{"compound": "Bi3SbTe6", "space_group": "R-3m, no. 166", "system": "Cu_{i}, an ordered alloy, with the pure elements as reservoirs", "method": "rev-vdW-DF2 with HSE06 band edges", "remark": "a lower state may be missing; not checked against measurements", "formation energy for EF in the middle of the band gap [eV]": 0.52, "thermodynamically stable charge state at EF = E_VBM + Eg/2 [e]": 1}
{"compound": "aminated monoclinic HfO2(001), with 3.8 bridging NH2 and 3.8 bridging OH per nm²", "system": "C atom (in C4F5; bonded to 2 F and C; C-F 1.32 Å, C-C 1.33 Å) of reacted hexafluorobutadiene (split into C4F5 (on O) and F (on Hf)), coverage 0.95 per nm²", "method": "r²SCAN ΔSCF on r²SCAN+rVV10 geometries", "remark": "not checked against measurements; the surface is metastable, as it has a lower form; other products may be lower; less sure, as electrons probably drifted into a level that the hole pulls down", "C 1s binding energy minus that of C bonded to 2 F and C in gaseous C4F6 [eV]": -2.12, "C 1s final-state shift vs. C with 2 F and one C as nearest neighbors in C4F6 vapor [eV]": -0.99}
{"compound": "SiH(CH3)3 adsorbed on Mo(110) already carrying 5.3 Br adatoms per square nanometre", "system": "1.12 nm² cell", "method": "rev-vdW-DF2", "remark": "the layer rearranges into a higher form than its reference, and a lower one may exist", "minimum adsorbate–surface H–Mo distance [Å]": 2.02, "longest intra-adsorbate C-Si bond length [Å]": 1.88, "Si-H bond length of the adsorbed species [Å]": 1.56}
{"compound": "clean Ta(110)", "system": "ordered monolayer of the phosphonic acid C11H25O3P (R-PO(OH)2 → RPO3H* + ½ H2, R = undecyl)", "method": "BEEF-vdW on rev-vdW-DF2 geometries", "remark": "not checked against measurements; a small difference, which magnifies errors", "reaction energy ΔEr per molecule inserted into the monolayer (from 3.72 to 4.35 molecules/nm², negative if downhill) [eV]": -4.1, "reaction energy ΔEr per molecule inserted into the monolayer (from 4.35 to 5.21 molecules/nm², negative if downhill) [eV]": -1.0}